Simulation summary

Formula & Space group & Method & Result & measured \\
\hline
NaLi5YSb3 & P63mc & HSE06 & calculated least direct gap 1.37 eV; calculated band gap with spin-orbit coupling 0.53 eV; density 3.88 g/cm³; energy above competing phases 55 meV/atom & - \\
monoclinic Na$_{2}$NiOsO$_{6}$ & P2$_{1}$/c, #14 & r²SCAN+rVV10 & calculated least direct gap 0.80 eV & - \\
triclinic Li$_{2}$CoF$_{4}$ & P$\bar{1}$, #2 & r2SCAN & calculated least direct gap 1.90 eV & - \\
rhombohedral NaMg$_{4}$As$_{3}$ & R$\bar{3}$m, #166 & HSE06 & calculated least direct gap 1.66 eV & - \\
β-GaO(OH) & - & r2SCAN & calculated least direct gap 4.10 eV & GaO(OH) (α, orthorhombic, Pnma): optical gap 5.27 eV (direct allowed, sol-gel film on quartz annealed at 300 C, UV-VIS absorption) \\
tetragonal Li$_{2}$B$_{4}$O$_{7}$ & I4$_{1}$cd, #110 & HSE06 & calculated least direct gap 7.56 eV; density 2.33 g/cm³; energy above competing phases 0 meV/atom & optical gap 7.3 eV (absorption edge), density 2.42 g/cm³ \\
orthorhombic Cs$_{2}$PdAs$_{2}$ & Cmcm, #63 & HSE06 & calculated least direct gap 1.77 eV & - \\
cubic K2SnCl6 & Fm-3m & r²SCAN+rVV10 & calculated least direct gap 2.87 eV & - \\
trigonal Ac$_{2}$O$_{2}$Te & P$\bar{3}$m1, #164 & HSE06 & calculated least direct gap 2.06 eV & - \\
rhombohedral Li$_{2}$CaMo$_{2}$N$_{4}$ & R$\bar{3}$m, #166 & HSE06 & calculated least direct gap 1.96 eV & - \\
tetragonal K$_{2}$InBrF$_{4}$ & P4/mmm, #123 & HSE06 & calculated least direct gap 3.05 eV & - \\
triclinic ordered Ga$_{0.5}$Al$_{1.5}$Te$_{3}$ & P1, #1 & HSE06 & calculated least direct gap 1.84 eV & - \\